First-principles data

* amorphous InGaZnO4 generated with a cooling rate of 270 K/ps, O atom (bonded to 2 In and 1 Ga at 1.92 to 2.12 Å), defect-free, melt-quenched sample 7: HSE06 on r²SCAN geometries (remark: such values missed their lab check; a learned potential made the glass) ¹⁷O QCC (C_Q) -3.84 MHz